Crystal & Space group & Functional & Result \\
\hline
Mn4Co3Pt & Pmmm & r²SCAN & manganese 3d density of states at the Fermi energy per eV per manganese atom 0.61; cobalt 3d density of states at the Fermi energy per eV per cobalt atom 0.81; platinum 5d density of states at the Fermi energy per eV per platinum atom 0.33 \\
hexagonal Zr$_{6}$PtSn$_{2}$ & P$\bar{6}$2m, hexagonal & r²SCAN & zirconium 4d density of states at the Fermi energy per eV per zirconium atom 0.94; platinum 5d density of states at the Fermi energy per eV per platinum atom 0.18; tin 5s density of states at the Fermi energy per eV per tin atom 0.010; tin 5p density of states at the Fermi energy per eV per tin atom 0.22 \\